DFT results

Na₂SrSn₄ [No. 15]
functional: r2SCAN
DOS(E_F): 0.081 per eV per atom